Computed values

- layered hexagonal GaN co-doped with 12.5 cat% Mg and 12.5 cat% Ge, held flat, zero pressure, one Ga36Mg6Ge6N48 SQS: LDA (remark: not checked against measurements) ΔE vs. wurtzite (B4) 403.8 meV per formula unit
- HfO2 (space group Pca21), C on O's site next to Zr on Hf's site, charge -1, spin 1/2, on the O site with 4 Hf at a mean 2.18 Å, about C1 symmetry, nucleus: Zr with 6 O at 2.05 to 2.29 Å and 1 C at 2.19 Å, part of the defect, 2.19 Å from the atom with the most spin: PBEsol on HSE06 geometries (remark: this charge is never the stable one; the electron may be partly the host's own) ⁹¹Zr nuclear quadrupole coupling constant (NQCC) -20.4 MHz, spin-up minus spin-down electron count in the atom's Voronoi cell 0.071 electrons
- SiO2(101) (α-cristobalite, 4.9 single silanols/nm²), band of the O-H stretch of hydrogen-bonded OH bonded to Si and Zr (one mode per cell) at the reacting site after the step O-SiMe3* + ZrCl4 → O-ZrCl3* + SiMe3Cl (earlier: SiMe3(NMe2) binds at O-H and loses NMe2 as HNMe2), cell area 1.6 nm²: PBEsol (remark: such values missed their lab check in r2SCAN+rVV10; the product may have lower forms) harmonic frequency 3297 cm^-1
- Mn_4/(2×2)-O/Ru(0001) (θ_O = 0.25 ML, O at hcp sites), lowest-lying isomer found, unreacted with the support: r2SCAN+rVV10 (remark: this method missed its lab check; a larger cell may hold a lower, longer shape; rests on an intact structure that is metastable against reacting with the surface; the slab's magnetism may be an artefact) island binding energy per atom with respect to well-separated adatoms (> 0 if bound) 0.22 eV, E_detach (one atom to an isolated adatom) 0.18 eV, Eb = (E_slab + n E_atom − E_cluster/slab)/n 3.44 eV, E_frag (2 + 2 atoms, fragments adsorbed) 0.17 eV
- 4H-SiC (space group P6_3mc, no. 186), Mg on the Si site neighboring a vacant C site, 4H polytype, charge -1, Cs symmetry, local vibrational mode: the highest of 3, mostly of atoms other than the defect's Mg, in a phonon gap: RPBE at r2SCAN's lattice (remark: its lab check passed, but had no case like this) harmonic vibrational frequency 694 cm^-1
- h-BN (space group P63/mmc), Al on B's site next to Si on B's site, at the measured lattice, charge 0, spin 1/2, about C1 symmetry, nucleus: N with 3 B at 1.44 to 1.45 Å, 3.76 Å from the atom with the most spin: PBEsol on HSE06 geometries ¹⁴N isotropic hyperfine coupling constant 2.81 MHz, ¹⁴N dipolar HFCC A_dip (A∥ = A_iso + 2A_dip) 0.48 MHz, ¹⁴N quadrupole coupling constant e²qQ/h 0.15 MHz, spin-up minus spin-down electron count in the atom's Voronoi cell 0.015 electrons
- 2H-AlN, Be on the Al site neighboring the H interstitial, total magnetic moment 1 μB for q = -1 and 0 μB for q = -2: HSE06 (remark: one charge is never the lowest (negative U); the pair isn't bound at some charges) ε(-2/-1) − Ev 2.93 eV, Ec − ε(-2/-1) 2.66 eV
- β-Si3N4(0001) with 6.0 NH2 and 6.0 NH per nm², C atom (in C6H18N3Zr; bonded to 2 H, N and C; one of 2 alike) of the adsorbed product of the step N-Zr(NEtMe)3* + NH3 → N-Zr(NH2)(NEtMe)2* + HNEtMe (earlier: Zr(NEtMe)4 binds at N-H and loses NEtMe as HNEtMe), coverage 0.67 per nm²: PBEsol ΔSCF on r2SCAN+rVV10 geometries (remark: not checked against measurements; the product may have lower forms) C 1s CLS relative to the free Zr(NEtMe)4 molecule, C bound to 2 H, N and C -1.52 eV
- hydroxylated α-Al2O3(1-102) surface with 4.1 terminal and 4.1 bridging OH groups per nm², C atom (in CH3; bonded to 3 H, and to Al of the surface) of reacted AlMe3 (split into C2H6Al (on Al and O) and CH3 (on Al)), surface coverage 0.82 nm⁻²: r2SCAN+rVV10 (remark: other products may be lower) bond distance R(C–H) 1.09 Å, interatomic distance of the C-Al bond (adsorbate to substrate) 1.99 Å, vertical offset Δz from the highest non-H atom of the pre-adsorption surface 0.5 Å
- adsorbed Mn monomer at a type-B step (triangular microfacet) on Pt(111): transition-state theory on RPBE with PBEsol's prefactor (remark: the same calculation in r2SCAN+rVV10 missed its lab check on barriers; the prefactor is assumed, and may be tenfold off) step-edge exchange rate per path for adatom descent at 25 °C 870 s⁻¹, step-edge exchange rate per path for adatom descent at 100 °C 70000 s⁻¹, step-edge exchange rate per path for adatom descent at 250 °C 1e+07 s⁻¹, step-edge exchange rate per path for adatom descent at 400 °C 1.6e+08 s⁻¹
- diamond(100)-(2×1), with one H on each dimer atom, after replacing 11.9 H per nm² by Br, reaction H(surface) + HBr(g) → Br(surface) + H2(g), 1.01 nm² surface cell: HSE06//r2SCAN+rVV10 (remark: r2SCAN+rVV10 missed its lab check on metals; a rebuilt layer, which a real surface needn't reach) ΔEr averaged over coverage from 0 to this value 2.20 eV, mean ΔE_rxn from 7.9 nm⁻² up to this coverage 4.29 eV
- Si(100)-2×1 slab with one NH2 on every dimer atom on one side of the row and one H on every dimer atom on the other, reaction N-H* + AlCl3 → N-AlCl2* + HCl (first ligand exchange), 1.18 nm² supercell: r2SCAN+rVV10 (remark: this method missed its lab check on barriers; the saddle may be that of another motion) intrinsic activation energy (adsorbed state to transition state) 0.96 eV, ΔETS (vs. separated reactants) -1.16 eV, reverse barrier from an intermediate 0.33 eV, overall activation energy (maximum energy increase from any state to any later state, including desorption) 1.33 eV